When gaseous Sn(OH)(OiPr) (name: hydroxo(isopropoxo)tin) is calculated with ωB97M-V//ωB97X-D3(BJ) (remark: not checked against measurements), the first vertical ionization energy is 9.41 eV, the adiabatic ionisation potential (AIP) is 8.78 eV, the vertical electron affinity is 0.37 eV, the adiabatic electron affinity is 0.62 eV and the vertical electron detachment energy of the anion is 0.97 eV.
When gaseous SeO2(OH)2 (name: dihydroxodioxoselenium) is calculated with ωB97M-V//ωB97X-D3(BJ) (remark: not checked against measurements), the first vertical ionization energy is 12.09 eV, the adiabatic ionisation potential (AIP) is 11.29 eV, the vertical electron affinity is 0.02 eV, the adiabatic electron affinity is 1.78 eV and the vertical electron detachment energy of the anion is 3.87 eV.
When gaseous RuH(CO)2 (name: dicarbonylhydridoruthenium) is calculated with B2GP-PLYP-D3(BJ)//ωB97X-D3(BJ) (remark: not checked against measurements), the first vertical ionization energy is 8.31 eV, the adiabatic ionisation potential (AIP) is 7.41 eV, the vertical electron affinity is 1.61 eV, the adiabatic electron affinity is 2.20 eV and the vertical electron detachment energy of the anion is 2.57 eV.
When gaseous TiCpF (name: (cyclopentadienyl)fluorotitanium) is calculated with PBE0-D3(BJ)//ωB97X-D3(BJ) (remark: not checked against measurements), the first vertical ionization energy is 6.56 eV, the adiabatic ionisation potential (AIP) is 6.41 eV and the vertical electron affinity is 0.44 eV.